Compound; Case; Functional; Remark; Solute-to-nearest-Co distance for the P solute [Å]; Solute-to-nearest-Si distance for the P solute [Å]; net Bader charge of the P solute [e]; Voronoi volume of the P solute [Å^3]
P substituting for Si at the Σ9 (221)[1-10] symmetric tilt grain boundary in fluorite CoSi2; most stable site, one solute atom per 1.27 nm²; DFT-r2SCAN; -; 2.16; 2.28; -0.66; 14.0
phosphorus substituting for cobalt at the B20 CoSi(001)–O-terminated α-quartz SiO2(0001) coincidence interface; most stable site, one solute atom per 1.54 nm², matched at 8:7 surface cells, rotated by 0°, SiO2 strained by 2.9% and 1.8%; DFT-r2SCAN; "an idealized interface, with no sites tried inside the SiO2; the partner has distorted; the host has moments that may be an artifact; the interface was relaxed in a higher electronic state"; 2.13; 2.20; -0.83; 14.4